At the GGA-PBEsol level, ScTiCu4In2 [#123] shows a volume of 15.8 Å³ per atom.

At the HSE06+D3 level, SiS [#74] shows a volume of 24.3 Å³ per atom.